Calculations on MgAl2Se4 (Ima2) (Ima2 order) with BEEF-vdW yield a formation energy of -1.0 eV/atom.
Calculations on CuHg2GaTe4 (I-4, tetragonal) with DFT-PBEsol yield a formation energy of -0.2 eV/atom.
With AM05, we obtain for ScAu6Zn (Cm, monoclinic) (remark: doubtful: it includes the strain energy of another functional's geometry) a formation energy of -0.3 eV/atom.
With rev-vdW-DF2, we obtain for SiSbTe3 (Cm, monoclinic) (Cm order with 63% unlike pairs) a formation energy of 0.0 eV/atom.
Calculations on IrCuAl (Imma, orthorhombic) with DFT-PBEsol yield a formation energy of -0.2 eV/atom.
Calculations on Ca2Cu3AlGa4 (P-4m2, tetragonal) with DFT-r2SCAN yield a formation energy of -0.4 eV/atom.
Calculations on MgTi2C (R3m, rhombohedral) with DFT-HSE06 yield a formation energy of -0.6 eV/atom.
Calculations on V2ReS3Se3 (Cm, monoclinic) with SOGGA (remark: doubtful: it includes the strain energy of another functional's geometry) yield a formation energy of -0.8 eV/atom.
Calculations on Au2HgSiSSe3 (Cm, monoclinic) with DFT-PBEsol (remark: doubtful: it relaxed to a cell whose proportions differ from the given one's by over 8%) yield a formation energy of -0.2 eV/atom.
With DFT-PBEsol, we obtain for YAuOTe (Cmme) a formation energy of -1.8 eV/atom.
Calculations on Sr3RuO6 (R-3) with AM05 (remark: doubtful: it includes the strain energy of another functional's geometry) yield a formation energy of -2.2 eV/atom.
Calculations on NbMo2Si3C6 (P3m1, trigonal) with PET-OMat-S (machine-learned potential) yield a formation energy of 0.2 eV/atom.
Calculations on CdZnSnO4 (P2/m, monoclinic) with DFT-r2SCAN yield a formation energy of -1.6 eV/atom.
With DFT-PBEsol, we obtain for NbCo2Al5 (I4/mmm, tetragonal) a formation energy of -0.5 eV/atom.
Calculations on Ca2FeRu3Si2P2 (Ima2, orthorhombic) with mBEEF (remark: doubtful: it includes the strain energy of another functional's geometry) yield a formation energy of -0.7 eV/atom.
With MS1, we obtain for W3NbAl2N2 (P3m1, trigonal) a formation energy of -0.1 eV/atom.
With DFT-HSE06, we obtain for LiP3O8 (C2/m, monoclinic) (remark: doubtful: it includes the strain energy of another functional's geometry) a formation energy of -2.2 eV/atom.
With MS-B86bl, we obtain for TaPd7 (Fm-3m, cubic) a formation energy of -0.3 eV/atom.
Calculations on Li2HgBr4 (Ama2, orthorhombic) with DFT (LDA) (remark: doubtful: it includes the strain energy of another functional's geometry) yield a formation energy of -1.3 eV/atom.
Calculations on CsZnP (P-6m2, hexagonal) with DFT-HSE06 yield a formation energy of -0.5 eV/atom.
With DFT-r2SCAN, we obtain for MoWIr6Ge8 (R3, rhombohedral) a formation energy of -0.1 eV/atom.
With DFT-PBEsol, we obtain for MgLuCu2 (P4/mmm, tetragonal) a formation energy of -0.1 eV/atom.
With DFT-r2SCAN, we obtain for Fe13Ni (Amm2, orthorhombic) (remark: doubtful: it relaxed to a cell whose proportions differ from the given one's by over 8%) a formation energy of 0.1 eV/atom.
Calculations on HfTe3Se (Ama2, orthorhombic) with DFT-HSE06 yield a formation energy of -0.7 eV/atom.